Computed values

When Ba3SSe2 (P-3m1) is calculated with DFT (LDA), the elastic tensor component C13 is 34.82 GPa, the elastic tensor component C33 is 68.16 GPa, the elastic tensor component C44 is 36.86 GPa, the Hill-averaged Poisson ratio is 0.265, the longitudinal acoustic velocity (polycrystalline average) is 3.998 km/s and the aggregate shear-wave velocity VS is 2.261 km/s.
We ran DFT-PBEsol on Mg₃STe₂ (P3̄m1) and found that its elastic tensor component C13 is 33.28 GPa, its elastic tensor component C33 is 102.9 GPa, its elastic tensor component C44 is 38.14 GPa, its Hill-averaged Poisson ratio is 0.239, its longitudinal acoustic velocity (polycrystalline average) is 4.894 km/s and its aggregate shear-wave velocity VS is 2.865 km/s.
We ran PBEsol+D3 on AlBiF₆ (R3̄) (remark: doubtful: it relaxed to a cell whose proportions differ from the given one's by over 8%) and found that its elastic tensor component C13 is 34.33 GPa, its elastic tensor component C33 is 86.01 GPa, its elastic tensor component C44 is 46.15 GPa, its Hill-averaged Poisson ratio is 0.265, its longitudinal acoustic velocity (polycrystalline average) is 3.782 km/s and its aggregate shear-wave velocity VS is 2.137 km/s.
When K3HCl2 (P-3m1) is calculated with GAM, the elastic tensor component C13 is 11.06 GPa, the elastic tensor component C33 is 27.12 GPa, the elastic tensor component C44 is 11.43 GPa, the Hill-averaged Poisson ratio is 0.264, the longitudinal acoustic velocity (polycrystalline average) is 3.991 km/s and the aggregate shear-wave velocity VS is 2.260 km/s.
When YPt2Cu (P4/mmm) is calculated with DFT-PBEsol, the elastic tensor component C13 is 126.8 GPa, the elastic tensor component C33 is 260.0 GPa, the elastic tensor component C44 is 67.71 GPa, the intraband plasma frequency ωp (isotropic average) is 3.689 eV, the unscreened plasma energy in the basal plane is 3.551 eV and the unscreened plasma frequency along c is 3.952 eV.
When AuCs₂H (R3̄m) is calculated with WC, the elastic tensor component C13 is 9.06 GPa, the elastic tensor component C33 is 22.16 GPa, the elastic tensor component C44 is 10.96 GPa, the Hill-averaged Poisson ratio is 0.308, the longitudinal acoustic velocity (polycrystalline average) is 1.783 km/s and the aggregate shear-wave velocity VS is 0.940 km/s.
When Hg2SiGeP4 (I-4) is calculated with DFT-PBEsol, the elastic tensor component C13 is 62.78 GPa, the elastic tensor component C33 is 110.0 GPa, the elastic tensor component C44 is 53.85 GPa, the Hill-averaged Poisson ratio is 0.282, the longitudinal acoustic velocity (polycrystalline average) is 4.707 km/s and the aggregate shear-wave velocity VS is 2.595 km/s.
When AsLiSr (P6̄m2) is calculated with DFT-PBEsol, the elastic tensor component C13 is 10.27 GPa, the elastic tensor component C33 is 90.61 GPa, the elastic tensor component C44 is 19.21 GPa, the Hill-averaged Poisson ratio is 0.214, the longitudinal acoustic velocity (polycrystalline average) is 4.461 km/s and the aggregate shear-wave velocity VS is 2.690 km/s.
When LiAl2NbO6 (R3) is calculated with DFT-PBEsol, the elastic tensor component C13 is 77.91 GPa, the elastic tensor component C33 is 272.0 GPa, the elastic tensor component C44 is 72.91 GPa, the Hill-averaged Poisson ratio is 0.283, the longitudinal acoustic velocity (polycrystalline average) is 7.959 km/s and the aggregate shear-wave velocity VS is 4.381 km/s.
When K2TeI4 (I4/mmm) is calculated with BEEF-vdW, the elastic tensor component C13 is 2.71 GPa, the elastic tensor component C33 is 15.13 GPa, the elastic tensor component C44 is 2.48 GPa, the Hill-averaged Poisson ratio is 0.298, the longitudinal acoustic velocity (polycrystalline average) is 2.007 km/s and the aggregate shear-wave velocity VS is 1.077 km/s.
We ran DFT-PBEsol on Rb2CdBr4 (I4/mmm) and found that its elastic tensor component C13 is 11.29 GPa, its elastic tensor component C33 is 33.57 GPa, its elastic tensor component C44 is 3.94 GPa, its Hill-averaged Poisson ratio is 0.334, its longitudinal acoustic velocity (polycrystalline average) is 2.601 km/s and its aggregate shear-wave velocity VS is 1.297 km/s.
We ran DFT-PBEsol on Ba2AuCu (R3m) and found that its elastic tensor component C13 is 8.51 GPa, its elastic tensor component C33 is 21.74 GPa, its elastic tensor component C44 is 4.53 GPa, its Hill-averaged Poisson ratio is 0.314, its longitudinal acoustic velocity (polycrystalline average) is 2.225 km/s and its aggregate shear-wave velocity VS is 1.158 km/s.